DFT results

[RPBE//r2SCAN+rVV10] α-AlF3(01-12) at its sixfold site, reaction Al* + 3 F* + Ga(NMe2)3(g) → Al vacancy + AlF2(NMe2)(g) + GaF(NMe2)2(g) at a top Al atom (originally bonded to 6 F), 1.92 nm² cell (remark: r2SCAN+rVV10 missed its lab check on which materials etch): overall reaction energy, normalised to the number of atoms removed = 3.33 eV
[RPBE//r2SCAN+rVV10] fluorinated m-ZrO2(-111) with 18.0 F/nm², reaction Zr* + 4 F* + 4 Ga(NMe2)3(g) → Zr vacancy + Zr(NMe2)4(g) + 4 GaF(NMe2)2(g) at a top Zr atom (originally bonded to 6 F; already out on the surface, 6.4 Å from its lattice site), after surface restructuring, in a cell of 1.33 nm² (remark: r2SCAN+rVV10 missed its lab check on which materials etch; the surface has many rebuilt forms, and lower ones may exist; the surface is metastable, as it has a lower form): overall reaction energy, normalised to the number of atoms removed = 2.59 eV
[HSE06-D3(BJ)//r2SCAN+rVV10] bulk SnF4 [I4/mmm], etch reaction SnF4(s) + 2 Hacnac(g) → SnF2(acnac)2(g) + 2 HF(g) (acnac = 4-iminopent-2-en-2-olate) (remark: only r2SCAN+rVV10 has a lab check's verdict): overall reaction energy, normalised to the number of atoms removed = 0.69 eV
[ωB97M-V//r2SCAN+rVV10] 5-fold site on the ScF3(100) surface, reaction Sc* + 3 F* + 2 Hacnac(g) → Sc vacancy + ScF(acnac)2(g) + 2 HF(g) (acnac = 4-iminopent-2-en-2-olate) at a top Sc atom (originally bonded to 5 F), periodic surface cell, 1.62 nm² in area (remark: r2SCAN+rVV10 missed its lab check on which materials etch; includes a rearrangement of the surface; the vacancy's form may be peculiar to r2SCAN+rVV10): overall reaction energy, normalised to the number of atoms removed = 4.70 eV
[rev-vdW-DF2//r2SCAN+rVV10] Y2O3(s) [Ia-3], etch reaction 1/2 Y2O3(s) + 3 HCl(g) + DME(g) → YCl3(DME)(g) + 1.5 H2O(g) (DME = 1,2-dimethoxyethane) (remark: only r2SCAN+rVV10 has a lab check's verdict): overall reaction energy, normalised to the number of atoms removed = -0.79 eV
[HSE06-D3(BJ)//r2SCAN+rVV10] MnCl2(10-14) facet, reaction Mn* + 2 Cl* + en(g) → Mn vacancy + MnCl2(en)(g) (en = ethylenediamine) at a top Mn atom (originally bonded to 5 Cl), periodic surface cell, 1.58 nm² in area (remark: not checked against measurements): overall reaction energy, normalised to the number of atoms removed = 1.12 eV
[ωB97M-V//r2SCAN+rVV10] LaF3(0001) facet, reaction La* + 3 F* + 2 Htfac(g) → La vacancy + LaF(tfac)2(g) + 2 HF(g) (tfac = trifluoroacetylacetonate) at a top La atom (originally bonded to 9 F), periodic surface cell, 1.33 nm² in area (remark: r2SCAN+rVV10 missed its lab check on which materials etch): overall reaction energy, normalised to the number of atoms removed = 5.55 eV
[r2SCAN+rVV10] 5-fold site on the GaF3(01-12) surface, reaction Ga* + 3 F* + 2 SiBr4(g) → Ga vacancy + GaFBr2(g) + 2 SiFBr3(g) at a top Ga atom (originally bonded to 5 F), periodic surface cell, 2.01 nm² in area (remark: this method missed its lab check on which materials etch): overall reaction energy, normalised to the number of atoms removed = 2.57 eV
[r2SCAN+rVV10] HfF4(-111) facet, reaction Hf* + 4 F* + 4 SiH4(g) → Hf vacancy + HfH4(g) + 4 SiH3F(g) at a top Hf atom (originally bonded to 6 F), periodic surface cell, 1.78 nm² in area (remark: this method missed its lab check on which materials etch): overall reaction energy, normalised to the number of atoms removed = 7.96 eV
[HSE06-D3(BJ)//r2SCAN+rVV10] bare (100) facet of NiO, reaction Ni* + 2 HCl(g) + 2 CO(g) → Ni vacancy holding 2 H + NiCl2(CO)2(g) at a top Ni atom (originally bonded to 5 O), periodic surface cell, 1.38 nm² in area (remark: not checked against measurements): overall reaction energy, normalised to the number of atoms removed = -0.72 eV
[r2SCAN+rVV10] fluorinated rutile SnO2 (110) facet with 9.3 × 10¹⁴ F atoms/cm², reaction Sn* + 4 F* + 2 C2H6(g) → Sn vacancy + SnF2(C2H5)2(g) + 2 HF(g) at a top Sn atom (originally bonded to 5 O and 1 F), periodic surface cell, 1.29 nm² in area (remark: this method missed its lab check on which materials etch; sensitive to the slab's thickness): overall reaction energy, normalised to the number of atoms removed = 7.04 eV
[ωB97M-V//r2SCAN+rVV10] InF3(01-12), reaction In* + 3 F* + 3 CH3SH(g) → In vacancy + In(SCH3)3(g) + 3 HF(g) at a top In atom (originally bonded to 6 F), 1.17 nm² cell (remark: r2SCAN+rVV10 missed its lab check on which materials etch): overall reaction energy, normalised to the number of atoms removed = 3.87 eV
[rev-vdW-DF2//r2SCAN+rVV10] fluorinated (0001)-oriented alpha-phase Al2O3, fluorine areal density 10.2×10¹⁴ cm⁻², reaction Al* + 3 F* + 2 CH3COOH(g) → Al vacancy + AlF(CH3COO)2(g) + 2 HF(g) at a top Al atom (originally bonded to 3 F and 3 O), after surface restructuring, in a cell of 1.37 nm² (remark: r2SCAN+rVV10 missed its lab check on which materials etch; the surface has many rebuilt forms, and lower ones may exist): overall reaction energy, normalised to the number of atoms removed = 3.78 eV
[rev-vdW-DF2//r2SCAN+rVV10] SrF2(111) facet, reaction Sr* + 2 F* + 2 SiBr4(g) → Sr vacancy + SrBr2(g) + 2 SiFBr3(g) at a top Sr atom (originally bonded to 7 F), periodic surface cell, 1.29 nm² in area (remark: r2SCAN+rVV10 missed its lab check on which materials etch): overall reaction energy, normalised to the number of atoms removed = 4.69 eV
[rev-vdW-DF2//r2SCAN+rVV10] amorphous-phase ZrF4, reaction Zr* + 4 F* + 4 Ga(NMe2)3(g) → Zr vacancy + Zr(NMe2)4(g) + 4 GaF(NMe2)2(g) at a top Zr atom (originally bonded to 6 F), periodic surface cell, 1.39 nm² in area (remark: r2SCAN+rVV10 missed its lab check on which materials etch; one site of one small amorphous model): overall reaction energy, normalised to the number of atoms removed = 4.33 eV
[ωB97M-V//r2SCAN+rVV10] HfF4(100) facet, reaction Hf* + 4 F* + H2O(g) → Hf vacancy + HfF3(OH)(g) + HF(g) at a top Hf atom (originally bonded to 6 F), periodic surface cell, 1.52 nm² in area (remark: r2SCAN+rVV10 missed its lab check on which materials etch): overall reaction energy, normalised to the number of atoms removed = 4.13 eV
[ωB97M-V//r2SCAN+rVV10] amorphous-phase HfOF2, reaction Hf* + 4 F* + 3 Zn(C2H5)2(g) → Hf vacancy + HfF(C2H5)3(g) + 3 ZnF(C2H5)(g) at a top Hf atom (originally bonded to 6 F), periodic surface cell, 1.39 nm² in area (remark: r2SCAN+rVV10 missed its lab check on which materials etch; one site of one small amorphous model): overall reaction energy, normalised to the number of atoms removed = 6.59 eV
[HSE06-D3(BJ)//r2SCAN+rVV10] LaCl3(s) [P63/m], etch reaction LaCl3(s) + 3 CF3COOH(g) → La(CF3COO)3(g) + 3 HCl(g) (remark: only r2SCAN+rVV10 has a lab check's verdict): overall reaction energy, normalised to the number of atoms removed = 3.26 eV